Simulation summary

crystal & space group & theory & remark & highest optical phonon frequency at Γ [cm-1] \\
\hline
hexagonal InTe (indium monotelluride) & No. 187 & CHGNet 0.3.0+D3(BJ) (machine-learned potential) & doubtful: it relaxed to a cell whose proportions differ from the given one's by over 8%; without LO-TO splitting & 176 \\